Simulation summary

At the r2SCAN on HSE06 geometries level, the Se_Si-Sb_Si associate in diamond cubic silicon in Fd-3m (charge 0, spin 1/2, about C3v symmetry, nucleus: Si with 4 Si at 2.36 Å, 3.67 Å from the atom with the most spin, mean of 6 alike) (remark: probably depends on the cell's size; the isotropic part lacks core polarization) shows an isotropic ²⁹Si hyperfine coupling a of -13.9 MHz and an axial ²⁹Si hyperfine coupling b (A∥ = a + 2b) of -0.72 MHz.